Computed values

formula  space group  system  functional  remark  result  lab value
In  -  (0001) surface slab, around 14 Å in thickness  PBEsol  -  density of states N(E) averaged over approximately EF ± 0.2 eV 0.586 states/eV per atom  -
rock-salt PbSe  Fm-3m  neutral Se vacancy, 32-atom cell, Se-rich  PET-OMat-S (machine-learned potential)  -  E_form 2.24 eV  -
(010) ordered Sn0.5Si0.5O2 surface  Cmmm, No. 65  12.9 Å thick layer  PW91  -  ionization energy 7.19 eV  -
B31 NiSi  -  -  PBEsol  -  formation enthalpy -0.57 eV per atom  formation enthalpy = -83.9 kJ/mol (298 K)
ZrHf3O8  Pmmm  -  PW91  -  calculated largest Eg near the Fermi energy 3.675 eV; calculated energy gap between occupied and unoccupied states 3.675 eV  -
ZnO  F-43m  (110) surface, 8.2 Å film  PBE+D4  doubtful: it includes the strain energy of another functional's geometry  surface energy σ 1.14 J/m²  -
(100) ferroelectric NaNO2 surface  -  7.1 Å thick layer  HSE06@PBE  -  CBM depth below vacuum 2.45 eV  -
(100) Al2CO surface  Ima2, No. 46  7.9 Å thick layer  PBE  -  surface energy σ 1.50 J/m²  -